Within GGA-PBEsol, WTaCSi (P3m1) (on the lattice of WMoCSi) is found to have a mean nearest-neighbour (NN) spacing of 2.260 angstrom and a mean distance d_avg of the 3 nearest atoms from the Ta site of 2.225 angstrom.